Simulation summary

Task: estimate the r2SCAN result for PbBeGeO4 (Cm).
Answer: magnetization M 0.00 μB per atom

Task: estimate the r2SCAN result for copper chromium diselenide (R3m).
Answer: magnetization M 0.00 μB per atom